First-principles data

Crystal  Symmetry  System  Functional  Remark  Result
Sr₂Cu₂CoO₂S₂  No. 139  Ni(Cu) defect, 1 in 8  DFT-LDA  -  average DOS within approximately ±0.4 eV of the Fermi level 0.525 states/eV per atom; spin polarisation near the Fermi level -63.91 %; total magnetic moment per cell 8.835 Bohr magnetons; maximum site-projected spin moment 1.677 Bohr magnetons
Rh-Ni compound Rh₃Ni  No. 221  Ag(Ni) defect, 1 in 8  DFT (PBEsol)  -  average DOS within approximately ±0.4 eV of the Fermi level 1.469 states/eV per atom; spin polarisation near the Fermi level -8.05 %; maximum site-projected spin moment 0.853 Bohr magnetons
Zr2TiSi2  P4/mbm  Sc substituting for Ti, 1 in 6  r2SCAN-L  -  average DOS within approximately ±0.4 eV of the Fermi level 0.843 states/eV per atom
zirconium gold tin carbide (Zr₄AuSnC₂)  No. 187  Pd(Au) defect, 1 in 4  r2SCAN+SOC  -  average DOS within approximately ±0.4 eV of the Fermi level 0.483 states/eV per atom
W-Pd-Cu compound WPd₃Cu₂  No. 123  vanadium on the tungsten site, 1 in 4  HSE12s  -  average DOS within approximately ±0.4 eV of the Fermi level 0.427 states/eV per atom
Hf-Au-Al compound HfAuAl  No. 187  neutral Va(Al) defect, 36-atom cell  WC  doubtful  average DOS within approximately ±0.4 eV of the Fermi level 0.550 states/eV per atom
Ba2RhNi  R3m  -  r2SCAN+rVV10  -  average DOS within approximately ±0.4 eV of the Fermi level 0.812 states/eV per atom; spin polarisation near the Fermi level -1.50 %; maximum site-projected spin moment 0.073 Bohr magnetons
Rh-Ga compound Rh₂Ga₅  No. 2  neutral Ga(Rh) defect, 28-atom cell  r2SCAN+SOC  -  average DOS within approximately ±0.4 eV of the Fermi level 0.266 states/eV per atom
Hf3Zr2S6Te4  Cm  -  rev-vdW-DF2  -  average DOS within approximately ±0.4 eV of the Fermi level 0.233 states/eV per atom
Sr3Ca2Al5Sn  P-6m2  -  hybrid DFT (HSE06)  -  average DOS within approximately ±0.4 eV of the Fermi level 0.321 states/eV per atom
tantalum niobium molybdenum selenide (Ta₂Nb₂MoSe₁₀)  No. 160  neutral Va(Ta) defect (site 2 of 2), 45-atom cell  r2SCAN+D3(BJ)-ATM  -  average DOS within approximately ±0.4 eV of the Fermi level 0.540 states/eV per atom
ScHCl  No. 166  W(Sc) defect, 1 in 8  DFT (r2SCAN)  -  average DOS within approximately ±0.4 eV of the Fermi level 0.325 states/eV per atom
ThCr2Si2-type BaRu₂As₂  No. 139  neutral Ru(As) defect, 25-atom cell  DFT (r2SCAN)  -  average DOS within approximately ±0.4 eV of the Fermi level 0.681 states/eV per atom
Ge₂MnSe₄  No. 166  Re(Mn) defect, 1 in 4  rVV10  -  average DOS within approximately ±0.4 eV of the Fermi level 0.435 states/eV per atom; maximum site-projected spin moment 3.240 Bohr magnetons
Zr-Pd-Au compound ZrPd₁₄Au  No. 123  neutral Oᵢ defect, 32-atom cell  r2SCAN+rVV10  -  average DOS within approximately ±0.4 eV of the Fermi level 1.065 states/eV per atom
lanthanum indium antimonide (La₁₀In₃Sb₃)  No. 189  neutral In(La) defect (14-fold site), 32-atom cell  DFT-LDA  -  average DOS within approximately ±0.4 eV of the Fermi level 1.123 states/eV per atom
SnGe2Si3C2  Cm  -  DFT (r2SCAN)  -  average DOS within approximately ±0.4 eV of the Fermi level 0.129 states/eV per atom; ΔE_mix vs. Pmm2 Ge₃Si₃C₂ and Pmm2 Sn₃Si₃C₂ 53.20 meV per atom
magnesium yttrium oxide (MgYO₄)  No. 8  -  LAK  doubtful: the average over energy may be far from the value at the Fermi level itself, and can even change the other way  average DOS within approximately ±0.4 eV of the Fermi level 0.676 states/eV per atom
hafnium zirconium titanium silicide (Hf₂ZrTiSi₈)  No. 21  neutral Va(Hf) defect, 24-atom cell  DFT (PBEsol)  -  average DOS within approximately ±0.4 eV of the Fermi level 0.434 states/eV per atom
calcium copper arsenide (CaCu₄As₂)  No. 136  -  hybrid DFT (HSE06)  -  average DOS within approximately ±0.4 eV of the Fermi level 0.120 states/eV per atom
Ti6CN5  P-3m1  P substituting for N (site 3 of 3), 1 in 20  GAM  -  average DOS within approximately ±0.4 eV of the Fermi level 0.398 states/eV per atom
lanthanum yttrium arsenide (La₅YAs₆)  No. 12  -  vdW-DF3-opt1  -  average DOS within approximately ±0.4 eV of the Fermi level 0.158 states/eV per atom
Mg-Zn compound Mg₇Zn  No. 187  neutral Va(Zn) defect, 48-atom cell  rVV10  doubtful  average DOS within approximately ±0.4 eV of the Fermi level 0.344 states/eV per atom
Pd-Cu-Ga compound Pd₃CuGa₂  No. 123  Au(Cu) defect, 1 in 4  vdW-DF2  -  average DOS within approximately ±0.4 eV of the Fermi level 0.370 states/eV per atom
calcium iron nickel silicide (CaFeNiSi₂)  No. 119  neutral Si(Fe) defect, 45-atom cell  DFT-LDA  -  average DOS within approximately ±0.4 eV of the Fermi level 0.591 states/eV per atom
Ti-Nb-Mo compound TiNbMo₆  No. 38  neutral Ti(Mo) defect (site 4 of 4), 32-atom cell  r2SCAN+SOC  -  average DOS within approximately ±0.4 eV of the Fermi level 0.677 states/eV per atom
LaPdSn  Pnma  Ba substituting for La, 1 in 8  DFT (PBEsol)  -  average DOS within approximately ±0.4 eV of the Fermi level 0.695 states/eV per atom
CoPdZnO4  Imma  -  r2SCAN+rVV10  -  average DOS within approximately ±0.4 eV of the Fermi level 0.336 states/eV per atom
hafnium tungsten molybdenum silicide (HfWMo₂Si₈)  No. 65  -  DFT (PBEsol)  -  average DOS within approximately ±0.4 eV of the Fermi level 0.220 states/eV per atom
vanadium nickel silicide (V₂NiSi₂)  No. 12  Cu(Ni) defect, 1 in 6  hybrid DFT (HSE06)  -  average DOS within approximately ±0.4 eV of the Fermi level 0.362 states/eV per atom
Ta4IrCo  P4/mcc  neutral Co vacancy, 24-atom cell  DFT (r2SCAN)  -  average DOS within approximately ±0.4 eV of the Fermi level 0.882 states/eV per atom
Hf₃Zr₂S₈Te₂  No. 164  -  DFT (r2SCAN)  -  average DOS within approximately ±0.4 eV of the Fermi level 0.192 states/eV per atom